First-principles data

Within optB88-vdW//rev-vdW-DF2, RhCp(CO)2 adsorbed on Rh(111) precovered with 7.6 CO per nm² (in-plane cell area 1.57 nm²) (remark: the same calculation in rev-vdW-DF2 missed its lab check on clean surfaces) is found to have an adsorption energy (negative if bound) of -2.91 eV.
Within HSE06-D3//r2SCAN+rVV10, SF6 adsorption on fluorinated rutile-phase SnO2(110) (4.7 F_t and 4.7 F_br per nm²) (molecular adsorption, coverage 0.78 nm⁻²) (remark: not checked against measurements; depends on the slab's thickness) is found to have an adsorption energy (negative if bound) of -0.25 eV.
Within r2SCAN+rVV10//rev-vdW-DF2, adsorbed O2 on chd-precovered (1.2 nm⁻²) Ru(10-15) (1.69 nm² cell, chd: 1,3-cyclohexadiene) (remark: the same calculation in rev-vdW-DF2 missed its lab check on clean surfaces; an adsorbed state may be short-lived; it may split as it lands) is found to have an adsorption energy (negative if bound) of -2.69 eV.
Within r2SCAN+rVV10//rev-vdW-DF2, BH3 adsorbed on the Mo(110) surface with 2.3 preadsorbed Cp ligands per nm² (in-plane cell area 1.75 nm²) (remark: the same calculation in rev-vdW-DF2 missed its lab check on clean surfaces) is found to have an adsorption energy (negative if bound) of -3.39 eV.
Within rev-vdW-DF2, SiH3Cl adsorbed on Si-terminated C54-TiSi2(111) precovered with 3.9 (Cp) per nm² (in-plane cell area 1.82 nm²) (remark: this method missed its lab check on clean surfaces; the layer has a lower arrangement that the search missed) is found to have an adsorption energy (negative if bound) of -0.39 eV.
the Ni(CO)4 adsorbate on the NiAl(110) slab with mixed Al–Ni termination and a pre-existing adlayer of 4.3 C2H5 units per nm² (in-plane cell area 0.94 nm²) was studied in RPBE//rev-vdW-DF2 (remark: the same calculation in rev-vdW-DF2 missed its lab check on clean surfaces; the layer rearranges into a higher form than its reference, and a lower one may exist), where its adsorption energy (negative if bound) equals 1.53 eV and its change in adsorption energy from the clean surface (positive if weaker) equals 1.93 eV.
WCl5 on the bare aluminum (111) surface (molecular adsorption, coverage 0.91 nm⁻²) was studied in vdW-DF2 (remark: the same calculation in r2SCAN+rVV10 missed its lab check; the slab relaxes otherwise than in r2SCAN+rVV10), where its adsorption energy (negative if bound) equals -2.44 eV.
Within rev-vdW-DF2, TaI5 adsorbed on Al-terminated Al3Ta(110) precovered with 5.7 I per nm² (1.4 nm² cell) (remark: this method missed its lab check on clean surfaces) is found to have an adsorption energy (negative if bound) of -0.69 eV.